Simulation summary

crystal & space group & case & experimental value & method & remark & result \\
\hline
C14H14N4O4 & P-1, triclinic & +3% (100) biaxial strain & - & HSE06+D3 & - & theoretical Eg^dir 3.245 eV \\
MgY2SiN4 & I-42m, tetragonal & - & - & DSH & - & theoretical band-gap energy 2.68 eV \\
K2CdSnBr6 & R3, rhombohedral & - & - & HSE06 & - & V/N 35.1 A^3/atom \\
MgAgAlTe3 & Cm, monoclinic & - & - & HSE06 & - & theoretical Eg^dir 1.643 eV \\
CrFe2Al & P4/mmm, tetragonal & - & - & HSE06 & without LO-TO splitting & ω_max(Γ) 409 cm⁻¹ \\
KSnS2 & R-3m & - & - & PET-OMAD-S (machine-learned potential) & - & E_f -0.76 eV atom⁻¹ \\
GaInAl2N4 & C2/m, monoclinic & uniaxial [001] strain of +1.5%, laterally clamped & - & PBEsol & - & strain energy Es 2.638 meV atom⁻¹; uniaxial stress σ (positive in tension) 5.854 GPa \\
zinc blende SrO & - & - & SrO (Fm-3m): Young's modulus 146.9 GPa (240 K, Hill average of single-crystal elastic constants); SrO (rock salt, Fm-3m): transverse speed of sound 3.423 km/s (single crystal, 298 K, Hill average from single-crystal constants, ultrasonic pulse), Debye temperature 437.8 K (298 K, from elastic constants, Hill average of single-crystal elastic constants, ultrasonic pulse); SrO (rocksalt, Fm-3m): shear modulus 59 GPa & r2SCAN & - & arithmetic mean of the Voigt and Reuss shear moduli 13.90 GPa; modulus of elasticity (Hill average) 38.96 GPa; E − E_rocksalt 212.0 meV atom⁻¹; aggregate shear-wave velocity VS 1.882 km s⁻¹; elastic-constant Debye temperature TD 226.7 K \\